| Formula | Space group | System | Theory | Remark | Result |
|---|---|---|---|---|---|
| In2Ga5AlAs8 | P3m1, No. 156 | - | HISS+SOC | - | computed band gap Eg 0.89 eV |
| ScPtNiGa | P-6m2 | - | HSE06 | - | electronic DOS in a window of about ±0.2 eV centered on the Fermi energy 0.514 states/eV per atom |
| Hf4Ta2Nb2SiGe3 | C2, No. 5 | - | r2SCAN | - | electronic DOS in a window of about ±0.4 eV centered on the Fermi energy 0.445 states/eV per atom; highest Γ-point phonon frequency of the simulation cell 356.4 cm^-1; alloy formation enthalpy from the Immm parent compounds Hf2TaNbGe2 and Hf2TaNbSi2 -0.38 meV/atom |
| HfVSi2C4 | P3m1 | - | r2SCAN | without LO-TO splitting | maximum zone-center phonon frequency (no LO-TO splitting) 888 cm^-1 |
| Ti3Si | Pm-3n | on the lattice of V3Si | HSE06 | - | computed band gap Eg 0.00 eV |
| Sc3Pt2Mg | P4/mmm | - | r²SCAN+SOC | - | cell volume per atom 19.2 Å³ per atom |
| ordered Hf0.75Zr0.25C | Pm-3m, No. 221 | - | PBEsol | - | electron-phonon interaction constant lambda 0.175; electronic mean free path at T = 300 K 22.85 nm |
| ZrMoTi2Si4 | Pm, No. 6 | - | r²SCAN+SOC | - | electronic DOS in a window of about ±0.2 eV centered on the Fermi energy 0.540 states/eV per atom |
| ordered Sc0.875In0.125N | Cmmm, No. 65 | - | r2SCAN | without LO-TO splitting | maximum zone-center phonon frequency (no LO-TO splitting) 643 cm^-1 |
| Cu2HgSiSTeSe2 | Cm | - | r2SCAN | - | ΔHf -0.33 eV per atom |
| rutile-type RuO2 | - | [110], [001] shear strain component = +1.8% | MVS | - | electronic DOS in a window of about ±0.2 eV centered on the Fermi energy 0.552 states/eV per atom |
| full-Heusler MnCo2Sn | - | -1.5% strain applied along the [110] axis | r2SCAN | - | computed band gap Eg 0.00 eV |
| ordered Mg0.5Zn0.5S | P3m1, No. 156 | - | PET-OMat-S+D3(BJ) (machine-learned potential) | - | cell volume per atom 20.9 Å³ per atom |
| SrMgAg | P4/nmm, No. 129 | - | rev-vdW-DF2 | - | cell volume per atom 28.0 Å³ per atom |
| ZrNbRuC | P6_3mc, No. 186 | - | LDA | - | ΔHf -0.46 eV per atom |
| SnMoS3Te | P3m1, No. 156 | - | HSE06+D3(BJ) | - | computed band gap Eg 0.00 eV |